First-principles data

Q: What does r²SCAN give for an O atom (bonded to 1 In, 1 Ga and 2 Zn; 2.55 Å from the defect) at an O vacancy (charge +2; the missing O was bonded to 2 In, 1 Ga and 1 Zn; nearest metals Zn at 2.2 Å, In at 2.5 Å, In at 2.6 Å, Ga at 3.0 Å and Ga at 3.3 Å) in low-density amorphous InGaZnO4 (5.53 g/cm³) (remark: such values missed their lab check; a learned potential made the glass; includes a lasting rearrangement of the glass)?
A: The C_Q(¹⁷O) is -3.36 MHz and the asymmetry parameter η of the electric field gradient tensor is 0.73.